Computed values

PBEsol+U predicts that VCuBr2F (P2/m) has a net magnetization of 0.60 Bohr magnetons per atom.
HSE06@PBE gives I$_{2}$SSb$_{2}$Se (Pmn2$_{1}$) (+2.4% axial strain in the [010] direction) a calculated minimum direct energy gap of 2.166 eV.
PET-OMat-S (machine-learned potential) gives SnZn2PAs (P4mm) a formation enthalpy of 0.01 eV/atom.
PBE+U gives O$_{7}$Rb$_{6}$TiV (Pc) a largest atomic spin magnetic moment of 0.950 Bohr magnetons.
DFT-r2SCAN predicts that nickel has a net magnetization of 0.69 Bohr magnetons per atom. In the lab, it shows a saturation moment per atom of 0.6 μB (bulk).
DFT-PBEsol gives Ni$_{4}$Si$_{4}$SrZr (P4mm) a density of states N(E) averaged over approximately E$_{F}$ ± 0.2 eV of 0.600 states/eV per atom.
MACE-MPA-0 (machine-learned potential) gives Al$_{2}$AsLaO$_{6}$ (R32) (remark: without LO-TO splitting) a highest-frequency Γ mode without LO–TO splitting of 725 1/cm.
DFT-PBE gives GePd$_{6}$Si$_{2}$ (P-6) a V/N of 14.8 A^3/atom.
DFT-PBEsol predicts that GePd$_{4}$Si$_{3}$ (R3) has a crystal density of 8.409 g/cm^3, a mean nearest-neighbour (NN) spacing of 2.546 Å, an a-axis length of 6.791 Å, a lattice parameter c of 8.641 Å and an average nearest-neighbor distance at the 13-coordinate Pd site of 2.792 Å.
PBE0 predicts that CdO$_{4}$Sn$_{3}$ (Cm) (at the lattice parameters of Sn$_{3}$GeO$_{4}$) has a calculated electronic band gap of 2.22 eV.
r2SCAN+D3(BJ) predicts that GaB3N2P2 (Cm) has a V/N of 12.2 A^3/atom.
DFT-PBE gives S$_{3}$SnSr (Pnma) (+1.5% axial strain in the [100] direction) an electron effective mass m* of 0.56 m0.
PBEsol+U predicts that CdCoF$_{4}$ (Cmmm) (opposite spins on successive (110) layers) has a largest atomic spin magnetic moment of 2.805 Bohr magnetons.
MACE-MPA-0 (machine-learned potential) gives Mg2GeO4 (P-3m1) (+0.5% biaxial strain in the (0001) plane) a strain energy per atom of 0.365 meV per atom and a ⟨σ$_{∥}$⟩ (tension positive) of 1.022 GPa.
GW (G₀W₀@PBEsol) gives Al$_{2}$AsP (R3m) (under biaxial strain of +3% in the (0001) plane, other dimensions fixed) a calculated electronic band gap of 2.05 eV.
DFT (LDA) predicts that altaite (lead(II) telluride) (+2.4% isotropic strain within the (111) plane) has an a-axis length of 6.437 Å, a crystal density of 8.350 g/cm^3, a mean nearest-neighbour (NN) spacing of 3.219 Å, a shortest Te–X distance (X in the first shell) of 3.219 Å, a d$_{max}$ from Te to its first coordination shell of 3.219 Å and an ε$_{⊥}$ (normal to the (111) plane) of -2.639 %. Experiment gives unstrained PbTe (Fm-3m) a = 6.45 Å (286 K). Experiment gives unstrained PbTe (cubic, Fm-3m) a density of 8242 kg/m³, or 8.242 g/cm³ (300 K).